crystal, symmetry, case, method, remark, result
NdPt₂SiGe, I4mm, -, PBEsol, -, spin polarization around the Fermi energy 50.00 %; max. atomic spin moment m_s 3.037 μ_B
Nb₂CoIrNi₈, P4̄m2, -, r2SCAN, -, spin polarization around the Fermi energy -23.77 %; max. atomic spin moment m_s 1.852 μ_B
CeIrAl4Sn2, P4/mmm, -, LDA, -, spin polarization around the Fermi energy 63.42 %; max. atomic spin moment m_s 0.790 μ_B
RuCo₄NiAl₂, R3̄m, -, r2SCAN, doubtful, spin polarization around the Fermi energy 36.14 %
AuCu3-type USn₃, -, -, r2SCAN, not the ground state; doubtful, spin polarization around the Fermi energy 24.87 %; Voigt–Reuss–Hill shear modulus 30.20 GPa; E_Hill 77.78 GPa; elastic stiffness constant C11 95.18 GPa; elastic stiffness constant C12 44.00 GPa; elastic stiffness constant C44 33.73 GPa
NiO, Fm-3m, -, LDA, -, spin polarization around the Fermi energy -10.14 %
Mo₃Fe, Pm3̄n, lattice fixed to that of V₃Fe, HISS, -, spin polarization around the Fermi energy 8.59 %; Voigt–Reuss–Hill shear modulus 184.7 GPa; E_Hill 499.6 GPa; elastic stiffness constant C11 1078 GPa; elastic stiffness constant C12 307.3 GPa; elastic stiffness constant C44 107.4 GPa
Ni4Se, I-42m, on the lattice of Pd4Se, r2SCAN, -, spin polarization around the Fermi energy -70.72 %; max. atomic spin moment m_s 0.518 μ_B
Eu2MgZnAl6, C222, +1.5% biaxial strain in the (100) plane, HISS, -, spin polarization around the Fermi energy -2.67 %; max. atomic spin moment m_s 7.001 μ_B; ΔE vs. the undeformed cell 4.198 meV/atom; average in-plane stress (σ_xx + σ_yy)/2 (tensile > 0) 1.989 GPa
Hf₂VS₆, R3̄, -, r2SCAN+D3(BJ), -, spin polarization around the Fermi energy 93.98 %; max. atomic spin moment m_s 1.207 μ_B
Ba₂CoB₂O₆, R3̄m, "(0001) biaxial strain, ε_∥ = +3.6%, ε_⊥ = 0", optB88-vdW, -, spin polarization around the Fermi energy -99.96 %; max. atomic spin moment m_s 2.602 μ_B
VNi3Se4, Imm2, -, r2SCAN, -, spin polarization around the Fermi energy 8.16 %; max. atomic spin moment m_s 1.612 μ_B